First-principles data

| Compound | Space group | Theory | B$_{0}$ [GPa] |
|---|---|---|---|
| titanium zinc oxide (Ti$_{2}$ZnO) | P6$_{3}$/mmc, hexagonal | r2SCAN+rVV10 | 160 |
| SiS$_{2}$ | I2$_{1}$3, cubic | DFT-r2SCAN | 13 |
| AsTe$_{2}$ | P-3m1, trigonal | r2SCAN+D4 | 28 |
| Cu2Ag2Sn | R-3m | r2SCAN+rVV10 | 117 |